DFT results

At the PBEsol level, AgAlS2O8 [C2/m] shows a formation energy of -1.61 eV/atom.
At the r2SCAN+D3(BJ) level, C8H14O6Te2 [P-1] shows a formation energy of -0.45 eV/atom.